{"compound": "tetragonal Fe2Au", "space_group": "I4/mmm", "system": "(001) surface, slab: large", "method": "learned potential, on a structure that it relaxed and DFT didn't", "fluorine adsorption energy predicted by a machine-learning interatomic potential on a structure optimised by the potential rather than by DFT [eV]": 0.79}
{"compound": "tetragonal Cs2AuH2", "space_group": "I4/mmm", "system": "(001) surface", "method": "r2SCAN+rVV10", "surface formation energy [J m-2]": 0.15}
{"compound": "AlSbO4", "space_group": "P-421m", "method": "DFT-HSE06", "theoretical bandgap [eV]": 3.72}
{"compound": "monoclinic Sc3C2", "space_group": "P2/m", "method": "DFT-r2SCAN", "K_0 [GPa]": 101}
{"compound": "orthorhombic La2NiSi", "space_group": "Pmmn", "method": "DFT-r2SCAN", "ΔH_f [eV atom⁻¹]": -0.62}
{"compound": "Zn5I2O12", "space_group": "R-3", "method": "DFT-HSE06", "theoretical E_g^dir [eV]": 3.32, "theoretical band gap with SOC [eV]": 3.28}
{"compound": "hexagonal Y2HfGeN2", "space_group": "P63/mmc", "method": "DFT-r2SCAN", "ρ_calc [g cm⁻³]": 7.82, "energy relative to competing phases [meV atom⁻¹]": 172, "cohesive energy E_c [eV atom⁻¹]": 6.15, "Fermi-level density of states [per eV per atom]": 0.31}
{"compound": "monoclinic KSrPtIrO6", "space_group": "P21/m", "method": "DFT-HSE06", "theoretical bandgap [eV]": 1.47}
{"compound": "triclinic K6YZr4Se10", "space_group": "P-1", "method": "r2SCAN+rVV10", "maximum magnetic moment on an individual atom [Bohr magnetons]": 0.46, "magnetic polarization J [T]": 0.00, "energy advantage of parallel spin alignment over the best alternative arrangement [meV per magnetic atom]": -6}
{"compound": "cubic FrPaO3", "space_group": "Pm-3m", "system": "(310) surface", "method": "r2SCAN+rVV10", "surface formation energy [J m-2]": 0.87}
{"compound": "MgCuZn", "space_group": "Imma", "system": "(121) surface", "method": "DFT-r2SCAN", "surface formation energy [J m-2]": 1.35}
{"compound": "greenockite (cadmium monosulfide)", "method": "r2SCAN+rVV10", "K_0 [GPa]": 63, "experiment": "bulk modulus 62 GPa"}
{"compound": "Cu2Ga2Te3S", "space_group": "C2", "method": "DD-r2SCANH with spin-orbit coupling", "DD-r²SCANH direct–fundamental gap difference E_g,dir − E_g [eV]": 0.00}
{"compound": "Mg4InSbTe4", "space_group": "Cmc21", "method": "DFT-HSE06", "ΔH_f [eV atom⁻¹]": -0.83}
{"compound": "wurtzite cadmium monoxide", "method": "DFT-r2SCAN", "shear modulus [GPa]": 15, "Young's modulus [GPa]": 44}
{"compound": "orthorhombic Nb2VS4", "space_group": "Pnnm", "system": "(130) surface", "method": "DFT-r2SCAN", "workfunction [eV]": 4.61}
{"compound": "Bi2TiO5", "space_group": "Cmc21", "method": "DFT-r2SCAN", "average volume per atom [Å³/atom]": 15.5}
{"compound": "Mn5O6(TeO3)2", "space_group": "P-1", "method": "r2SCAN+U+rVV10", "shear modulus [GPa]": 42, "Young's modulus [GPa]": 105}
{"compound": "Rh3GaAs2", "space_group": "P21/m", "system": "(001) surface", "method": "RPBE", "H adsorption energy (RPBE) [eV]": -0.27, "S adsorption energy (RPBE) [eV]": -0.52, "RPBE adsorption energy of H relative to that of S [eV]": 0.26}
{"compound": "monoclinic NaTaTe2", "space_group": "P21/m", "system": "(10-3) surface", "method": "r2SCAN+rVV10", "surface formation energy [J m-2]": 0.50}
{"compound": "rhombohedral MoIn26P26Cl", "space_group": "R3m", "method": "r2SCAN+rVV10", "magnetic moment [μB/atom]": 0.00}
{"compound": "monoclinic K2NaSbO4", "space_group": "P2/c", "method": "DFT-r2SCAN", "magnetic moment [μB/atom]": 0.00}
{"compound": "hexagonal InAs3O9", "space_group": "P-6c2", "method": "DFT-r2SCAN", "ρ_calc [g cm⁻³]": 3.60, "energy relative to competing phases [meV atom⁻¹]": 45, "cohesive energy E_c [eV atom⁻¹]": 4.16}
{"compound": "orthorhombic Ga3BO6", "space_group": "Pnma", "method": "DFT-HSE06", "theoretical E_g^dir [eV]": 5.01, "theoretical band gap with SOC [eV]": 4.92}
{"compound": "triclinic Bi8Ge3O18", "space_group": "P1", "system": "(011) surface", "method": "DFT-r2SCAN", "remark": "perhaps lowered by a distortion", "surface formation energy [J m-2]": 0.41}
{"compound": "tetragonal Ta4Rh9Pt7", "space_group": "P4/mmm", "method": "DFT-r2SCAN", "K_0 [GPa]": 281}
{"compound": "orthorhombic MgZn2Cl6", "space_group": "I212121", "method": "r2SCAN+rVV10", "magnetic moment [μB/atom]": 0.00}
{"compound": "orthorhombic Cs2HfO3", "space_group": "Cmce", "method": "HSE06 (on a learned potential's structures, which DFT didn't relax again where its forces were small, with any size correction from that potential's own relaxations, and in HSE06's lattice)", "HSE06 migration barrier of interstitial Cu along the lowest-energy path [eV]": 1.29}
{"compound": "tetragonal Yb5PtSe4", "space_group": "I4/m", "method": "r2SCAN+rVV10", "ρ_calc [g cm⁻³]": 9.44, "energy relative to competing phases [meV atom⁻¹]": 92, "cohesive energy E_c [eV atom⁻¹]": 4.80}
{"compound": "orthorhombic Hf4Ge6SbTe", "space_group": "Amm2", "method": "r2SCAN+rVV10", "Wulff-shape surface energy Σγ_hkl A_hkl/ΣA_hkl [J m-2]": 1.05, "area fraction of the dominant facet family in the Wulff shape [%]": 44, "flatness of the equilibrium crystal habit": 2.07, "elongation ratio of the Wulff shape": 1.1, "particle sphericity from the Wulff construction": 0.85, "nanoparticle formation energy (size 5 nm) [eV atom⁻¹]": -0.408}
{"compound": "trigonal Th2O2S", "space_group": "P-3m1", "system": "(10-13) surface", "method": "DFT-PBEsol", "surface formation energy [J m-2]": 1.02}
{"compound": "rhombohedral Na2Sc5S6", "space_group": "R-3m", "system": "(0001) surface", "method": "r2SCAN+rVV10", "workfunction [eV]": 3.31}